First-principles data

compound  system  functional  remark  barrier for the same area of wall without the defect [eV]
V_N at a (21-30) 180° domain wall in wurtzite AlN  stepped IDB* (a kink each 2½ cells), propagating through movement of those kinks, net defect charge +3, one defect in each 82 Å² of wall  r2SCAN on r2SCAN+rVV10 geometries  not checked against measurements  1.027
substitutional Al_Hf defect at the (010) 180° domain wall of Pca2_1 HfO2  with the tetragonal pattern reversed and the polar layers in register, which is locally Pbca, at -2% biaxial strain across the polar axis, charge -1, defect at (0, 0, 0) of the non-polar parent's cell, one defect per 52 Å² of wall, wall moving with oxygen crossing the cation plane  r2SCAN on r2SCAN+rVV10 geometries  not checked against measurements  0.758
substitutional Li on the Zn site at the 180° domain wall lying in the (21-30) plane of wurtzite ZnO  stepped IDB* (a kink each 2½ cells), propagating through movement of those kinks, net defect charge -1, one defect in each 89 Å² of wall  HSE06 on r2SCAN+rVV10 geometries  not checked against measurements  0.486
Y_Hf–V_O pair at the 180° domain wall lying in the (100) plane of the polar o-phase (Pca2₁) of Hf0.5Zr0.5O2  with the tetragonal pattern reversed and the polar layers in register, cations ordered in planes that alternate along c, charge +1, defect at (0, 0, 0) and (-0.25, -0.25, -0.25) of the non-polar parent's cell, 3-fold O site, one defect per 51 Å² of wall, wall moving with oxygen crossing the cation plane  r2SCAN on r2SCAN+rVV10 geometries  not checked against measurements  0.105
substitutional O on the N site at the 180° domain wall lying in the (10-10) plane of wurtzite AlN  zigzag inversion domain boundary (IDB*), charge state q = +1, one defect per 185 Å² of wall, planar wall motion  PBEsol on r2SCAN+rVV10 geometries  not checked against measurements  5.594
substitutional Mg on the Al site at the 180° domain wall lying in the (10-10) plane of wurtzite AlN  zigzag inversion domain boundary (IDB*), charge state q = -1, one defect per 185 Å² of wall, planar wall motion  PBEsol on r2SCAN+rVV10 geometries  not checked against measurements  5.594
interstitial O at the 180° domain wall on (010) in polar orthorhombic (Pca21) Hf0.5Zr0.5O2  Pbca-like wall with tetragonal mode reversed and polar layers in registry, layered cation order along c, q = -2, defect at (0, 0, 0.5) in the nonpolar parent cell, one defect per 53 Å² of wall, wall motion with O passing through the cation plane  r2SCAN+rVV10  not checked against measurements  0.743
substitutional Nb_Zr defect at the (010) 180° domain wall of Pca2_1 ZrO2  Pbca-type wall (tetragonal X2⁻ mode changes sign, polar layers in register), net charge +1, defect at fractional position (0, 0, 0) of the nonpolar parent, wall area 54 Å² per defect, wall migration by the shift-across path (O crosses the cation plane)  PBEsol on r2SCAN+rVV10 geometries  not checked against measurements  0.650